compound & space group & system & functional & remark & result \\
\hline
Ta7Mo & Cmmm & - & PBEsol & - & density of states within about 0.2 eV of the Fermi level 1.158 states/eV per atom \\
Zr2TiGa & P4/mmm & - & HSE06 & - & density of states within about 0.2 eV of the Fermi level 0.630 states/eV per atom; mean Fermi velocity 3.850 10⁵ m/s \\
BaCaIrAgN & Imma & biaxial ε∥ = -1%, (001) plane & PBEsol & - & density of states within about 0.2 eV of the Fermi level 0.412 states/eV per atom; energy relative to the unstrained cell 2.829 meV/atom; mean in-plane stress, positive in tension -2.144 GPa \\
ZrIr2Ga & I4/mmm & with the lattice vectors of TiIr2Ga & MS1 & - & density of states within about 0.2 eV of the Fermi level 0.210 states/eV per atom; mean Fermi velocity 8.911 10⁵ m/s \\
Ga5N4Sb & Cm & - & r2SCAN+D4+SOC & doubtful & density of states within about 0.2 eV of the Fermi level 0.093 states/eV per atom \\
PdNiGe & P4/nmm & +1% uniaxial strain parallel to [001] & PBEsol & - & density of states within about 0.2 eV of the Fermi level 0.175 states/eV per atom; Drude plasma energy (mean over directions) 3.272 eV; Drude plasma energy (in the basal plane) 3.309 eV; Drude plasma energy (along c) 3.199 eV; resistivity times mean free path, ρλ (mean over directions) 28.42 10⁻¹⁶ Ω m²; resistivity times mean free path, ρλ (in the basal plane) 26.76 10⁻¹⁶ Ω m² \\
WB4 & P63/mmc & - & LDA & - & density of states within about 0.2 eV of the Fermi level 0.105 states/eV per atom \\
L21 NbRu2Al & - & -1.6% uniaxial strain parallel to [001] & r2SCAN & - & density of states within about 0.2 eV of the Fermi level 0.047 states/eV per atom; energy relative to the unstrained cell 4.383 meV/atom; uniaxial stress, positive in tension -6.082 GPa \\
Zr5TiSn2 & I4/mmm & [001]–[110] shear strain: +1.5% & LDA & - & density of states within about 0.2 eV of the Fermi level 1.183 states/eV per atom; energy relative to the unstrained cell 1.031 meV/atom; shear stress 1.075 GPa \\
RuNiCuAl2 & I4mm & +2.4% uniaxial strain along [110], other dimensions held & PBEsol & - & density of states within about 0.2 eV of the Fermi level 0.458 states/eV per atom; Drude plasma energy (mean over directions) 5.072 eV; resistivity times mean free path, ρλ (mean over directions) 10.45 10⁻¹⁶ Ω m²; energy relative to the unstrained cell 6.983 meV/atom; uniaxial stress, positive in tension 7.306 GPa \\
ScSi & Cmcm & with the lattice vectors of YSi & LDA & - & density of states within about 0.2 eV of the Fermi level 0.645 states/eV per atom; mean Fermi velocity 3.552 10⁵ m/s \\
Ir2Cu2Ni & R-3m & with the lattice vectors of Ir2Cu2Pd & HSE03 & - & density of states within about 0.2 eV of the Fermi level 0.539 states/eV per atom; spin polarisation near the Fermi level -0.81 %; largest spin moment on one atom 1.155 μB \\
ScTiAu4Al2 & P4/mmm & - & r2SCAN+rVV10 & - & density of states within about 0.2 eV of the Fermi level 0.313 states/eV per atom \\
TiNbO4 & I-4m2 & -1% uniaxial strain parallel to [001] & HSE06 & - & density of states within about 0.2 eV of the Fermi level 0.138 states/eV per atom; spin polarisation near the Fermi level 62.87 %; largest spin moment on one atom 0.618 μB; energy relative to the unstrained cell 0.605 meV/atom; uniaxial stress, positive in tension -1.534 GPa \\
TiPdP & P-62m & - & r2SCAN & - & density of states within about 0.2 eV of the Fermi level 0.805 states/eV per atom \\
NbPdS2 & R-3m & - & r2SCAN & - & density of states within about 0.2 eV of the Fermi level 0.310 states/eV per atom; mean Fermi velocity 4.673 10⁵ m/s; Drude plasma energy (mean over directions) 3.191 eV; Drude plasma energy (in the basal plane) 3.669 eV; resistivity times mean free path, ρλ (mean over directions) 26.01 10⁻¹⁶ Ω m²; resistivity times mean free path, ρλ (in the basal plane) 19.91 10⁻¹⁶ Ω m² \\
Nb2Ta4Mo3 & P-3m1 & - & r2SCAN+SOC & - & density of states within about 0.2 eV of the Fermi level 0.899 states/eV per atom \\
ScHfZr2 & P4/mmm & - & PBEsol+SOC & - & density of states within about 0.2 eV of the Fermi level 1.405 states/eV per atom; mean Fermi velocity 3.405 10⁵ m/s \\
β-Ta2H & - & - & LDA & - & density of states within about 0.2 eV of the Fermi level 0.503 states/eV per atom; mean Fermi velocity 5.466 10⁵ m/s \\
Sr2Cu & I4/mcm & - & HISS & - & density of states within about 0.2 eV of the Fermi level 0.679 states/eV per atom \\
LaCoCd5 & P4/mmm & - & PBEsol+SOC & - & density of states within about 0.2 eV of the Fermi level 0.999 states/eV per atom; largest spin moment on one atom 1.089 μB; largest orbital moment on one atom, in size 0.112 μB \\
LaScPd2 & P4/mmm & - & HSE06 & - & density of states within about 0.2 eV of the Fermi level 0.710 states/eV per atom; mean Fermi velocity 5.435 10⁵ m/s \\
Mg2PtCu & Cmmm & with the lattice vectors of Mg2PtPd & HSE06 & - & density of states within about 0.2 eV of the Fermi level 0.264 states/eV per atom \\
In2Au2Pd & P-3m1 & - & revTPSS & - & density of states within about 0.2 eV of the Fermi level 0.372 states/eV per atom \\